Calculated properties

| compound | case | theory | remark | result |
|---|---|---|---|---|
| amorphous InGaZnO4 (cooled at 3 K/ps) | Ga atom (with a share of the trapped electrons; neighbours O at 1.82, 1.91 and 1.92 Å; nearest metal Zn at 2.34 Å; 4.51 Å from the defect) at interstitial H (charge -1; as a hydroxyl; nearest metals Ga at 2.4 Å, Zn at 2.5 Å, Ga at 2.5 Å, Zn at 2.7 Å and Zn at 2.8 Å) | LAK ΔSCF on r2SCAN geometries | not checked against measurements; a learned potential made the glass; it may ionize in a larger cell; metals trap two of the electrons, and in HSE06 such forms are almost never as stable as charge +1; includes a lasting rearrangement of the glass; without the cell's charged background, about 0.2 eV higher per unit of positive charge | Ga 2p core-level shift (CLS) from the mean Ga binding energy in the pristine film -1.20 eV |
| alpha-GaN | complex formed by B substituting for Ga and a N interstitial (B_Ga–N_i), charge -1, atom: Ga with 5 N at 1.99 to 2.20 Å, 2.0 Å from the defect | PBEsol ΔSCF on r2SCAN geometries | such values missed their lab check, which had only other elements | Ga 2p core-electron binding energy shift (ΔCEBE) relative to the pristine lattice -0.78 eV |